Simulation summary

Q: What does r2SCAN, against HSE06's band edges give for a zinc interstitial defect in hafnium titanate (space group No. 18)?
A: The depth of the deepest CTL from the closest band edge is 0.64 eV.

Task: estimate the r2SCAN, against HSE06's band edges result for an aluminum interstitial defect in Be2Si2AsP3 (space group No. 5).
Answer: depth of the deepest CTL from the closest band edge 0.79 eV

Q: What does r2SCAN, against HSE06's band edges give for germanium replacing molybdenum in Cu2MoO4 (space group No. 70)?
A: The depth of the deepest CTL from the closest band edge is 1.09 eV.

Task: estimate the r2SCAN, against HSE06's band edges result for a cobalt interstitial defect in scandium oxide (space group No. 167).
Answer: depth of the deepest CTL from the closest band edge 2.97 eV

Q: What does r2SCAN, against HSE06's band edges give for a strontium interstitial defect in BaSi4O9 (space group No. 150)?
A: The depth of the deepest CTL from the closest band edge is 1.28 eV.

Task: estimate the r2SCAN+rVV10, against HSE06's band edges result for tellurium replacing iodine in tin(IV) iodide (space group No. 14).
Answer: depth of the deepest CTL from the closest band edge 1.02 eV, donor level below the CBM 1.87 eV and acceptor transition level of the dopant relative to the valence-band maximum 1.63 eV

Task: estimate the r2SCAN, against HSE06's band edges result for aluminum replacing silicon in 4H-silicon carbide.
Answer: depth of the deepest CTL from the closest band edge 0.24 eV and Al acceptor binding energy measured from the VBM 0.24 eV

Task: estimate the a hydrogen-like model (on r2SCAN+rVV10's band mass) result for a hydrogen interstitial defect in Hg3SeS2 (space group No. 9) (remark: a hydrogen-like estimate).
Answer: depth of the deepest CTL from the closest band edge 0.00 eV and donor level below the CBM 0.00 eV

Q: What does r2SCAN+rVV10, against HSE06's band edges give for arsenic replacing selenium in Tl2HgSiSe4 (space group No. 121)?
A: The depth of the deepest CTL from the closest band edge is 0.43 eV and the acceptor level above the VBM is 0.43 eV.

Q: What does r2SCAN, against HSE06's band edges give for a copper interstitial defect in Zn2Ga2O5 (space group No. 160)?
A: The depth of the deepest CTL from the closest band edge is 1.06 eV.